DFT results

## Al3In (Pm-3m, no. 221)
PBE results
K_0: 58 GPa

## Mo4S7Se (P3m1, no. 156)
GFN1-xTB (tight binding) results
remark: doubtful: it relaxed to a cell whose proportions differ from the given one's by over 8%
K_0: 52 GPa

## Hf2CoAuSn2 (R3m)
PBEsol results
K_0: 139 GPa

## HfZrN2 (P-6m2)
PET-MAD-S 1.6 (machine-learned potential) results
K_0: 224 GPa

## Ga4In4As3PSb4 (P3m1)
PET-OMat-S+D3(BJ) (machine-learned potential) results
K_0: 52 GPa

## rock-salt AlAs (Fm-3m)
PBE results
K_0: 81 GPa
expt.: AlAs (zincblende, F-43m): bulk modulus = 77 GPa

## CsRbPtI6 (F-43m, no. 216)
PET-MAD-S 1.6 (machine-learned potential) results
K_0: 10 GPa

## Ba2MnFeO6 (P4/mmm, no. 123)
PBEsol results
K_0: 159 GPa